Formula, Symmetry, Functional, Result, observed
V2TaC2, C2/c, r2SCAN, density 9.159 g/cm³; mean distance to the nearest neighbour 2.023 Å; lattice constant a 5.212 Å; lattice constant b 8.764 Å; lattice constant c 5.214 Å; β of the conventional cell 110.9 °, -
IrSe2, P42/mnm, r2SCAN, density 9.342 g/cm³; mean distance to the nearest neighbour 2.459 Å; lattice constant a 5.652 Å; lattice constant c 3.897 Å; mean distance from the Se site to its 3 nearest neighbours 2.474 Å, -
VC, Cmcm, PBEsol, density 6.399 g/cm³; mean distance to the nearest neighbour 1.985 Å; lattice constant a 2.967 Å; lattice constant b 7.542 Å; lattice constant c 2.920 Å; mean distance from the C site to its 2 nearest neighbours 1.829 Å, "VC (face-centred cubic, Fm-3m): density = 5.77 g/cm³"
In2AlBSb4, Amm2, r2SCAN, density 5.382 g/cm³; mean distance to the nearest neighbour 2.539 Å; lattice constant a 4.314 Å; lattice constant b 8.649 Å; lattice constant c 12.48 Å, -
Ca3ZnN2O, P4/mmm, HSE06, density 3.528 g/cm³; mean distance to the nearest neighbour 2.125 Å; lattice constant a 3.532 Å; lattice constant c 8.664 Å; mean distance from the Ca site to its first shell of neighbours 2.475 Å, -
AgVO3, R-3c, PBEsol, density 6.642 g/cm³; mean distance to the nearest neighbour 1.973 Å; lattice constant a 5.233 Å; lattice constant c 13.08 Å; mean distance from the V site to its 6 nearest neighbours 1.887 Å, AgVO3 (orthorhombic): density = 5200 kg/m³
WMo5Pt2, P-4m2, r2SCAN, density 14.10 g/cm³; mean distance to the nearest neighbour 2.562 Å; lattice constant a 4.978 Å; lattice constant c 5.010 Å; mean distance from the W site to its 14 nearest neighbours 2.897 Å, -
ScV2N3, Immm, r2SCAN, density 5.555 g/cm³; mean distance to the nearest neighbour 2.058 Å; lattice constant a 2.959 Å; lattice constant b 4.222 Å; lattice constant c 9.038 Å; mean distance from the V site to its 6 nearest neighbours 2.097 Å, -
TiMoCN, I-4m2, r2SCAN, density 7.081 g/cm³; mean distance to the nearest neighbour 2.119 Å; lattice constant a 4.306 Å; lattice constant c 8.592 Å; mean distance from the Mo site to its 6 nearest neighbours 2.165 Å, -
TiIrSi2, Pmn21, r2SCAN, density 8.777 g/cm³; mean distance to the nearest neighbour 2.499 Å; lattice constant a 3.900 Å; lattice constant b 5.732 Å; lattice constant c 5.014 Å; mean distance from the Ir site to its 7 nearest neighbours 2.503 Å, -
Sr2Zn3Ge, R-3m, PBEsol, density 5.780 g/cm³; mean distance to the nearest neighbour 2.955 Å; lattice constant a 5.561 Å; lattice constant c 14.29 Å; mean distance from the Zn site to its 12 nearest neighbours 3.072 Å, -
CdSnF6, Fm-3m, r2SCAN, density 3.924 g/cm³; mean distance to the nearest neighbour 1.999 Å; lattice constant a 8.360 Å; mean distance from the Cd site to its 6 nearest neighbours 2.212 Å, -
Ag4PbSiS6, Cm, r2SCAN, density 5.079 g/cm³; mean distance to the nearest neighbour 2.345 Å; lattice constant a 7.024 Å; lattice constant b 12.07 Å; lattice constant c 6.630 Å; β of the conventional cell 92.05 °, -
Ag2CuAsO4, I-4, r2SCAN, density 6.199 g/cm³; mean distance to the nearest neighbour 1.918 Å; lattice constant a 5.054 Å; lattice constant c 8.772 Å; mean distance from the O site to its 4 nearest neighbours 2.128 Å, -
L12 ZrRh3, Pm-3m, PBEsol, density 11.15 g/cm³; mean distance to the nearest neighbour 2.761 Å; lattice constant a 3.905 Å; mean distance from the Rh site to its 12 nearest neighbours 2.761 Å, a = 3.927 Å (Cu3Au type)
RbIO3, Pmn21, PBEsol, density 4.850 g/cm³; lattice constant a 6.310 Å; lattice constant b 4.449 Å; lattice constant c 6.351 Å; mean distance from the Rb site to its 12 nearest neighbours 3.179 Å, RbIO3 (perovskite type): density = 4.68 g/cm³ (X-ray cell volume)